Calculated properties

F4 Fe1 Li1 in Cmmm | PET-OMat-S (machine-learned potential) (remark: not the ground state) | G_VRH 20.11 GPa | Young's modulus (Voigt–Reuss–Hill average) 53.39 GPa | isotropic Poisson ratio (VRH) 0.327 | polycrystalline longitudinal sound velocity 4.825 km s⁻¹ | polycrystalline transverse sound velocity 2.444 km s⁻¹ | elastic Debye temperature θ_D 362.3 K
Ni5 Te8 in P-3m1 | PET-OMat-S (machine-learned potential) | G_VRH 28.68 GPa | Young's modulus (Voigt–Reuss–Hill average) 74.23 GPa | elastic modulus C11 116.2 GPa | elastic modulus C12 45.55 GPa | elastic modulus C13 40.72 GPa | elastic modulus C33 71.45 GPa
Co1 Lu1 Mn1 Si2 in I-4m2 | PET-OMat-S (machine-learned potential) | G_VRH 65.62 GPa | Young's modulus (Voigt–Reuss–Hill average) 168.5 GPa | elastic modulus C11 210.5 GPa | elastic modulus C12 95.03 GPa | elastic modulus C13 99.43 GPa | elastic modulus C33 165.9 GPa
Al1 As5 In6 P2 in Cm | PET-OMAD-S+D3(BJ) (machine-learned potential) | G_VRH 27.50 GPa | Young's modulus (Voigt–Reuss–Hill average) 72.11 GPa | isotropic Poisson ratio (VRH) 0.311 | calculated Vickers hardness (empirical relation) 4.153 GPa